[HSE06] orthorhombic IrRuY (Imma): density of states within about 0.2 eV of the Fermi level = 0.704 states/eV per atom, shear modulus (Hill average) = 42.85 GPa, Young's modulus (Hill average) = 120.0 GPa, Poisson's ratio (Hill average) = 0.400, longitudinal speed of sound in a polycrystal = 4.611 km/s, transverse speed of sound in a polycrystal = 1.884 km/s
[HISS] tetragonal Sn4HgSeTe4 (I4mm), using the PbSn4SeTe4 cell parameters (remark: doubtful): density of states within about 0.2 eV of the Fermi level = 0.196 states/eV per atom
[SOGGA] Pd2PtAl3 (P4/mmm): density of states within about 0.2 eV of the Fermi level = 0.324 states/eV per atom
[BEEF-vdW] orthorhombic PtTa5 (Cmmm): density of states within about 0.2 eV of the Fermi level = 0.822 states/eV per atom
[r2SCAN] tetragonal Ni2B (I4/mcm), uniaxial ε_[001] = +2.4%, ε⊥ = 0: density of states within about 0.2 eV of the Fermi level = 0.572 states/eV per atom, energy relative to the unstrained cell = 5.798 meV/atom, uniaxial stress, positive in tension = 8.846 GPa
[r2SCAN] monoclinic NbTaGe3As (Cm): density of states within about 0.2 eV of the Fermi level = 0.523 states/eV per atom
[PBEsol+SOC] tetragonal AlAuRh2 (P4/mmm): density of states within about 0.2 eV of the Fermi level = 0.956 states/eV per atom
[SOGGA] hexagonal Al2Rh3Ba (P6/mmm), using the BaRh3Sn2 cell parameters (remark: doubtful: the k-mesh, or the interpolation on it, may be too coarse): density of states within about 0.2 eV of the Fermi level = 0.595 states/eV per atom
[PBEsol] cubic MgBa2SbO6 (Fm-3m): density of states within about 0.2 eV of the Fermi level = 0.761 states/eV per atom, shear modulus (Hill average) = 63.37 GPa, Young's modulus (Hill average) = 161.6 GPa, elastic constant C11 = 199.9 GPa, elastic constant C12 = 79.70 GPa, elastic constant C44 = 65.64 GPa
[AM05] rhombohedral Mo2VHf2 (R-3m): density of states within about 0.2 eV of the Fermi level = 1.112 states/eV per atom
[rMS-RPBEl] cubic Mo3TiCN3 (Pm-3m), using the TiNb3CN3 cell parameters: density of states within about 0.2 eV of the Fermi level = 0.626 states/eV per atom
[r²SCAN-L] orthorhombic Ru4Sr2Si3Ge (Amm2), external pressure of 10 GPa: density of states within about 0.2 eV of the Fermi level = 0.371 states/eV per atom
[HSE06] orthorhombic InGaNAs (Pmn21): density of states within about 0.2 eV of the Fermi level = 0.011 states/eV per atom
[HSEsol] tetragonal AlMgBa (I4/mmm): density of states within about 0.2 eV of the Fermi level = 0.554 states/eV per atom, shear modulus (Hill average) = 15.77 GPa, Young's modulus (Hill average) = 39.71 GPa, elastic constant C11 = 57.72 GPa, elastic constant C12 = 12.44 GPa, elastic constant C13 = 17.10 GPa
[TM] ZrHf3CN3 (Amm2): density of states within about 0.2 eV of the Fermi level = 0.261 states/eV per atom
[TM] 2H-TaSe2 (P63/mmc), under uniaxial strain of +1.6% in the [1-100] direction: density of states within about 0.2 eV of the Fermi level = 0.808 states/eV per atom
[r2SCAN] tetragonal AlZnBaSi2 (I-4m2): density of states within about 0.2 eV of the Fermi level = 0.372 states/eV per atom, Drude plasma energy (mean over directions) = 4.197 eV, Drude plasma energy (in the basal plane) = 4.511 eV, Drude plasma energy (along c) = 3.487 eV, resistivity times mean free path, ρλ (mean over directions) = 18.88 10⁻¹⁶ Ω m², resistivity times mean free path, ρλ (in the basal plane) = 17.86 10⁻¹⁶ Ω m²
[HSE06] tetragonal InTi3 (I4/mmm): density of states within about 0.2 eV of the Fermi level = 0.562 states/eV per atom, mean Fermi velocity = 3.838 10⁵ m/s
[LDA] rhombohedral NiCoGe4 (R-3m), external pressure of 5 GPa: density of states within about 0.2 eV of the Fermi level = 0.287 states/eV per atom
[PBEsol] NiAs-type NiTe (P63/mmc): density of states within about 0.2 eV of the Fermi level = 0.552 states/eV per atom, mean Fermi velocity = 5.238 10⁵ m/s
[r²SCAN+rVV10] trigonal Ga2In2Sb3As (P3m1), (0001) biaxial strain, ε = +3%: density of states within about 0.2 eV of the Fermi level = 0.068 states/eV per atom
[r²SCAN+D3(BJ)-ATM] orthorhombic AlZn2 (Cmmm), using the Ag2Al cell parameters: density of states within about 0.2 eV of the Fermi level = 0.314 states/eV per atom
[r2SCAN] HfW2C3 (P-3m1): density of states within about 0.2 eV of the Fermi level = 0.434 states/eV per atom, Drude plasma energy (mean over directions) = 5.687 eV, Drude plasma energy (in the basal plane) = 5.786 eV, Drude plasma energy (along c) = 5.482 eV, resistivity times mean free path, ρλ (mean over directions) = 9.018 10⁻¹⁶ Ω m², resistivity times mean free path, ρλ (in the basal plane) = 8.693 10⁻¹⁶ Ω m²
[LAK] InGaPSb (P3m1), -3% biaxial strain in the (0001) plane, other dimensions held: density of states within about 0.2 eV of the Fermi level = 0.124 states/eV per atom